First-principles data

MEAM (force field) predicts that NiAl7 [I4/mmm] (+1.2% biaxial strain in the (001) plane) has an energy relative to the unstrained cell of 1.724 meV/atom and a mean in-plane stress, positive in tension of 1.500 GPa.